Compound; Symmetry; Case; Theory; Strain energy per atom [meV atom⁻¹]; Average in-plane stress (tensile positive) [GPa]
Sc5In2N7; C2/m; +0.8% biaxial strain in the (010) plane; SevenNet-0 (machine-learned potential); 1.638; 2.745